{"compound": "ZnSO4", "space_group": "F-43m", "method": "r2SCAN meta-GGA", "occupation n_3d per Zn atom": 9.9, "Zn 3d-band center vs. VBM (occupied states) [eV]": -3.75, "occupation n_3p per S atom": 1.2, "S 3p-band center vs. VBM (occupied states) [eV]": -6.05, "occupation n_2p per O atom": 5.1, "O 2p-band center vs. VBM (occupied states) [eV]": -2.75}
{"compound": "orthorhombic PuRuAsH2", "space_group": "Cmcm", "method": "r2SCAN meta-GGA", "occupation n_6d per Pu atom": 2.3, "occupation n_5f per Pu atom": 5.4, "E_F-referenced center of mass of the occupied Pu 5f partial DOS [eV]": -1.13, "occupation n_4d per Ru atom": 7.3, "E_F-referenced center of mass of the occupied Ru 4d partial DOS [eV]": -2.88, "occupation n_4s per As atom": 1.4}